{"formula": "bare, unpassivated (001) surface of the monoclinic polymorph of HfO2", "case": "Hf atom (bonded to 3 N and 5 C, and to 2 O of the surface) of intact adsorbed HfCp(NMe2)3, adsorption density 0.95 nm⁻²", "xc": "r2SCAN+rVV10", "remark": "the surface is metastable, as it has a lower form; partly dissociated, with a bond stretched by over 18%; a bond of the surface opens", "height along the surface normal, measured from the adsorbate-free slab's topmost heavy atom [Å]": 1.8}